Calculated properties

With DFT-PBEsol, we obtain for a (101) slab of Mn3B2 [#127] (film 5.1 angstroms in thickness) a mean density of states in a window of roughly ±0.2 eV centred on E_F of 0.878 states/eV per atom, a spin polarisation near the Fermi level of 19.31 % and a maximum atom-resolved spin moment of 2.728 μ_B.

Calculations on the (101) surface of TiAu4 [I4/m] (10.1 Å film) with DFT-r2SCAN yield a mean density of states in a window of roughly ±0.2 eV centred on E_F of 0.577 states/eV per atom.

With DFT-r2SCAN, we obtain for a (110) slab of IrCoPtAl [#99] (film 5.9 angstroms in thickness) a mean density of states in a window of roughly ±0.2 eV centred on E_F of 0.537 states/eV per atom, a spin polarisation near the Fermi level of -32.54 % and a maximum atom-resolved spin moment of 2.255 μ_B.

Calculations on Au4CuGa [Cmmm] with DFT-HSE06 yield a mean density of states in a window of roughly ±0.2 eV centred on E_F of 0.244 states/eV per atom.

Calculations on a (100) slab of BiSb3Te6 [#44] (film 6.5 angstroms in thickness) with DFT-PBEsol (remark: doubtful) yield a mean density of states in a window of roughly ±0.2 eV centred on E_F of 0.392 states/eV per atom.

Calculations on CaPt3P [#107] with DFT-PBEsol yield a mean density of states in a window of roughly ±0.2 eV centred on E_F of 0.557 states/eV per atom, a VRH shear modulus G of 58.50 GPa, a modulus of elasticity (Hill average) of 157.0 GPa, a c11 of 212.2 GPa, a c12 of 131.8 GPa and a c13 of 132.6 GPa.

With DFT-r2SCAN, we obtain for a (010) slab of RuAgO4 [#2] (film 14.4 angstroms in thickness) a mean density of states in a window of roughly ±0.2 eV centred on E_F of 0.366 states/eV per atom.

With DFT-r2SCAN, we obtain for a (100) slab of Ca2Ir2Ni [#71] (film 10.8 angstroms in thickness) (remark: doubtful) a mean density of states in a window of roughly ±0.2 eV centred on E_F of 0.709 states/eV per atom.